HSE06 ΔSCF on r2SCAN+rVV10 geometries run on a-SiO2 (4.1 OH/nm²), surface O atom (bonded to Si, and to Ga of the adsorbate; 1.2 Å below the adsorbate-free surface's top heavy atom; one of 2 alike) beside the adsorbed product of the step O-H* + O-GaMe2* → (O)2GaMe* + CH4 (earlier: GaMe3 binds at O-H and loses Me as CH4), surface coverage 0.69 nm⁻² (remark: its lab check passed, but had no case like this; one small patch, and a learned potential made the glass; the surface is metastable, as it has a lower form; the product may have lower forms) finished: core-level O 1s binding energy (from the vacuum level of the adsorbate-free surface, calibrated to one measured line) = 537.01 eV, core-level O 1s binding-energy shift (relative to the substrate's own line) = -1.16 eV
transition-state theory on rev-vdW-DF2//r2SCAN+rVV10 run on clean (111) facet of Pt, reaction Hf(NMe2)4 → C8H23HfN4* + H* (by C-H scission; Hf(NMe2)4 = tetrakis(dimethylamido)hafnium) at a full inhibitor layer of butanethiol (bound by BuSH → C4H9S* + ½ H2; 5.4 per nm²), 1.67 nm² periodic slab, gas held at 10 Pa (remark: not checked against measurements; a higher saddle may lie on the way; a surface atom is drawn up, over an unknown barrier; an unconfirmed saddle; with estimated vibrations) finished: Arrhenius activation energy of the reaction from the adsorbed state (250 °C) = 2.52 eV, log10 of the rate constant of the reaction from the adsorbed state in s⁻¹ (250 °C) = -15.0, log10 of the reaction probability per collision (250 °C) = -30.2